Calculated properties

DFT-PBE gives the Cd1 O3 Zn2 (100) surface (C2) (5.1-Å-thick slab) a mean nearest-neighbour (NN) spacing of 1.957 Å, a vertical distance between the film's topmost and bottommost nuclei of 3.381 Å and a minimum atomic pair distance r_min of 1.887 Å.
DFT-PBE predicts that the rock salt sodium chloride (110) surface (18.1-Å-thick slab) has a mean nearest-neighbour (NN) spacing of 2.792 Å, a vertical distance between the film's topmost and bottommost nuclei of 16.14 Å and a minimum atomic pair distance r_min of 2.712 Å.
DFT-PBEsol predicts that the Al3 Co1 (11-20) surface (R-3m) (4.2-Å-thick slab) has a mean nearest-neighbour (NN) spacing of 2.463 Å, a vertical distance between the film's topmost and bottommost nuclei of 2.976 Å and a minimum atomic pair distance r_min of 2.195 Å.
DFT-PBEsol gives the Hf1 Ni1 Si2 (100) surface (Pmn21) (3.8-Å-thick slab) a mean nearest-neighbour (NN) spacing of 2.386 Å, a vertical distance between the film's topmost and bottommost nuclei of 2.301 Å and a minimum atomic pair distance r_min of 2.279 Å.
DFT-r2SCAN predicts that the C2 V1 Zr1 (11-20) surface (R-3m) (9.3-Å-thick slab) has a mean nearest-neighbour (NN) spacing of 2.045 Å, a vertical distance between the film's topmost and bottommost nuclei of 7.930 Å and a minimum atomic pair distance r_min of 1.912 Å.
DFT-PBEsol gives the Al1 In1 O3 (10-10) surface (P63/mmc) (5.6-Å-thick slab) a mean nearest-neighbour (NN) spacing of 1.894 Å, a vertical distance between the film's topmost and bottommost nuclei of 4.648 Å and a minimum atomic pair distance r_min of 1.744 Å.
DFT-r2SCAN gives the Ge1 Mo1 Si1 (010) surface (Fdd2) (4.4-Å-thick slab) a mean nearest-neighbour (NN) spacing of 2.505 Å, a vertical distance between the film's topmost and bottommost nuclei of 2.491 Å and a minimum atomic pair distance r_min of 2.448 Å.
DFT-PBEsol predicts that the Ge1 Si5 W3 (100) surface (Fmm2) (6.8-Å-thick slab) has a mean nearest-neighbour (NN) spacing of 2.530 Å, a vertical distance between the film's topmost and bottommost nuclei of 5.037 Å and a minimum atomic pair distance r_min of 2.484 Å.